When amorphous SixZr1−xO2 (x = 0.9) deposited on gallium nitride is calculated with r2SCAN with hybrid band edges (remark: a learned potential made the glass; this method failed a lab check: barrier for electrons), the electron barrier height is 4.17 eV. When Be in place of Ga at the interface of HfN(111) on GaN(0001) (0.71×10¹⁴ per cm²) is calculated with DFT (r2SCAN) (remark: another sort of site lies lower; an idealized interface; this method failed its lab check on Si and Ge), the n-type SBH modulation by the interfacial dopant, relative to the undoped contact is 0.18 eV. When 1L WSSe (S side down) supported on tantalum disulfide is calculated with r2SCAN+rVV10 with HSE06 band edges (remark: this method failed a lab check: a barrier's change between two contacts, against spectra), the E_c − E_F at the interface is 1.79 eV and the E_F − E_v at the interface is 0.14 eV. We ran r2SCAN with HSE06 band edges on PtSi on Si(111), with segregated Y (remark: this method failed its lab check) and found that its E_c − E_F at the interface is 0.51 eV and its E_F − E_v at the interface is 0.61 eV. We ran DFT (r2SCAN) on crystalline PtW on top of amorphous hafnium oxide, with 7 interfacial O atoms per nm² (remark: a learned potential made the glass; this method failed its lab check) and found that its effective gate work function φ_m,eff is 5.510 eV. We ran r2SCAN+rVV10 on tetragonal titanium hydride (101) on a tetragonal mercuric iodide (001) substrate and found that its shortest interatomic distance across the interface is 2.89 angstrom and its interfacial dipole is -0.33 eV. When monoclinic molybdenum dioxide (010) on an orthorhombic Ca3VN3(010) substrate is calculated with r2SCAN+rVV10, the shortest interatomic distance across the interface is 2.29 angstrom and the interfacial dipole is 2.32 eV. We ran r2SCAN+rVV10 on indium(101)/nickel monosilicide (210) and found that its interface separation energy is 1.86 J/m2, its metal–substrate work of adhesion W_a (not exceeding 2σ_metal) is 1.03 J/m2, its contact angle is 0 degrees and its separation between the metal and substrate slabs is 1.71 angstrom. We ran r2SCAN+rVV10 on cubic hafnium carbide (100) on a tetragonal tungsten trioxide (001) substrate and found that its shortest interatomic distance across the interface is 2.13 angstrom and its interfacial dipole is -2.30 eV. We ran DFT (r2SCAN) on tantalum carbide/indium phosphide (100) and found that its interfacial energy σ is 1.09 J/m2. We ran DFT (r2SCAN) on erbium/cadmium telluride (001) and found that its interfacial energy σ is -1.45 J/m2. When orthorhombic platinum monogermanide (011) on a trigonal praseodymium(III) oxide (01-11) substrate is calculated with r2SCAN+rVV10 (remark: this method failed a lab check: work of separation), the work of separation per unit area is 1.09 J/m2.